monoclinic PdPtGe₂Se₂ (P2₁, no. 4) | r²SCAN with spin-orbit coupling | r²SCAN spin-splitting energy ΔE at the VBM: 53 meV | CBM spin splitting (r2SCAN): 77 meV | r2SCAN VBM valley splitting: 0.000 meV
monoclinic BiCdO₂Cl (P2₁/m, no. 11) | r²SCAN with spin-orbit coupling | r²SCAN spin-splitting energy ΔE at the VBM: 0.000 meV | r2SCAN Rashba coefficient α_R at the valence band maximum: 0.00 eV Å | CBM spin splitting (r2SCAN): 0.000 meV | Rashba coupling strength α_R at the bottom of the conduction band in r2SCAN: 0.00 eV Å | r2SCAN VBM valley splitting: 0.000 meV
Ga9Sb7H2Te2 (Amm2) | r²SCAN with spin-orbit coupling | r²SCAN spin-splitting energy ΔE at the VBM: 19 meV | r2SCAN Rashba coefficient α_R at the valence band maximum: 1.00 eV Å | single-axis spin fraction at the valence band edge in r²SCAN: 100 % | r²SCAN-calculated overall uniaxial share of spin polarisation at the valence band edge: 100 % | CBM spin splitting (r2SCAN): 4 meV
SrCa2PN (Cc) | r²SCAN with spin-orbit coupling | r²SCAN spin-splitting energy ΔE at the VBM: 4 meV | r2SCAN Rashba coefficient α_R at the valence band maximum: 0.08 eV Å | single-axis spin fraction at the valence band edge in r²SCAN: 94 % | r²SCAN-calculated overall uniaxial share of spin polarisation at the valence band edge: 93 % | CBM spin splitting (r2SCAN): 0.000 meV